Simulation summary

| Crystal | System | Theory | Remark | Fermi level, counted upwards from the conduction band minimum, at which the ion takes two electrons and parts into a neutral O vacancy and a distant ion (charge +1) [eV] |
|---|---|---|---|---|
| F_O in amorphous In-Ga oxide (In:Ga = 1:1) | in place of an O atom that was bonded to two Ga (1.82, 2.01 Å) and two In (2.16, 2.20 Å) | HSE06 | a learned potential made the glass; not checked against measurements; one site in one model | 0.49 |
| F on O's site in amorphous In2O3 | at an O site originally bonded to In at 2.12 Å, In at 2.13 Å, In at 2.26 Å, In at 2.36 Å | HISS | a learned potential made the glass; not checked against measurements; one site in one model | 0.31 |
| Cl_O in a-InGaZnO₄ | O site, original bond lengths 1.83 Å (Ga), 1.93 Å (Zn), 1.96 Å (Zn) | HSE06 (relaxed in HSE06) | a learned potential made the glass; not checked against measurements; one site in one model; includes a lasting rearrangement of the glass | 1.17 |
| F_O defect in a-In-Ga-Zn-O with a cation ratio of In:Ga:Zn = 3:2:1 | O site with d(O–Ga) = 1.97 Å and d(O–In) = 2.12, 2.19, 2.22 Å in the defect-free cell | HISS | a learned potential made the glass; not checked against measurements; one site in one model | 0.51 |
| Cl_O in amorphous In-Zn oxide (In:Zn = 2:1) | O site, first-shell In at 2.05, 2.10, 2.20 and 2.34 Å in the undefected cell | DD-PBE0 | a learned potential made the glass; not checked against measurements; one site in one model | 0.48 |
| F on O's site in amorphous In-Ga-Zn oxide (In:Ga:Zn = 4:1:1) | at an O site originally bonded to In at 2.12 Å, In at 2.15 Å, In at 2.17 Å, In at 2.20 Å | HSE06 | a learned potential made the glass; not checked against measurements; one site in one model | 0.94 |
| F_O in amorphous Ga-Zn oxide (Ga:Zn = 1:5) | O site, original bond lengths 1.81 Å (Ga), 1.86 Å (Zn), 1.92 Å (Zn) | DD-PBE0 | a learned potential made the glass; not checked against measurements; one site in one model | -0.32 |